Formula & Space group & System & Method & Remark & ΔHf [eV atom⁻¹] & experiment \\
\hline
O₈SiTiZr₂ & I-4, no. 82 & - & DFT-PBEsol & - & -3.3 & - \\
2H-silicon carbide & P6₃mc, no. 186 & - & DFT-PBE & doubtful: it includes the strain energy of another functional's geometry & -0.3 & SiC (phase not stated): formation enthalpy = -65.3 kJ/mol (298 K, marked uncertain) \\
TaS₂ (tantalum disulfide) & - & 2D sheet & PET-OMat-S (machine-learned potential) & - & -1.1 & - \\
Nd2Zn3Tl3 & Pmmm & - & DFT-PBE & - & -0.2 & - \\
Ge7C & Amm2 & - & DFT-PBEsol & - & 0.3 & - \\
SnGe6C & P3m1 & - & DFT-PBEsol & - & 0.3 & - \\
Pb₂ScTaO₆ (lead scandium tantalate) & Pmm2, no. 25 & - & DFT-PBEsol & doubtful: it includes the strain energy of another functional's geometry & -2.5 & - \\
Na2HgI4 & I-4 & - & DFT-r2SCAN & - & -1.1 & - \\
BiGe₂SbTe₅ & R3m, no. 160 & - & r²SCAN+rVV10 & - & -0.1 & - \\
KLiNbO₆Ta & R3, no. 146 & - & DFT-PBE & doubtful: it includes the strain energy of another functional's geometry & -2.6 & - \\
KO₆ScTi₂ & Amm2, no. 38 & - & SevenNet-l3i5 (machine-learned potential) & - & -2.9 & - \\
laffittite (AgAsHgS₃) & - & - & PET-MAD-S 1.6 (machine-learned potential) & - & -0.2 & - \\
Fe₆Ge₆Nb & P6/mmm, no. 191 & - & vdW-DF-cx & doubtful: it includes the strain energy of another functional's geometry & -0.2 & - \\
Ge₂NiPt & Pmn2₁, no. 31 & - & PET-OMat-S (machine-learned potential) & - & -0.4 & - \\
WC-type TaC & P-6m2 & - & PET-MAD-S 1.6 (machine-learned potential) & - & -0.3 & TaC (Fm-3m): formation enthalpy = -143.09 kJ/mol (298 K) \\
Mg₃Ru₂ & P4₁32, no. 213 & - & DFT-PBEsol & - & -0.1 & - \\
WReS4 & P-6m2 & - & PBE+D3(BJ) & - & -0.7 & - \\
CoGe₂Pd₃Si₂ & Pm, no. 6 & - & SCAN & doubtful: it includes the strain energy of another functional's geometry & -0.5 & - \\
Mg4Cd4S5Se3 & R3m & - & DFT-PBEsol & - & -1.0 & - \\
SrSn2As2 & R-3m & - & DFT-r2SCAN & - & -0.6 & - \\
Se₈TaTi₂V & Cmm2, no. 35 & - & DFT-PBEsol & - & -0.8 & - \\
CdGeO₂ & Pnma, no. 62 & - & SevenNet-0 (machine-learned potential) & doubtful: it includes the strain energy of another functional's geometry & -1.1 & - \\
CuInO & Cmme, no. 67 & - & DFT-PBE & - & -0.5 & - \\
cubic Li3Bi & Fm-3m & - & MS2 & doubtful: it includes the strain energy of another functional's geometry & -0.6 & formation enthalpy = -232.3 kJ/mol \\